Computed values

When H interstitial at the Te-core 30° Shockley partial dislocation in cadmium telluride (space group F$\bar{4}$3m, cubic) (dislocation with b = 1/6⟨112⟩ and u = ⟨110⟩ on the (111) slip plane, lowest-energy core found, one defect per 18.5 Å of dislocation) is calculated with r²SCAN, the shortest interatomic distance from H in the bulk crystal (charge state +1) is 1.67 angstrom and the Löwdin atomic charge on H in the bulk (q = +1) is -0.06 e.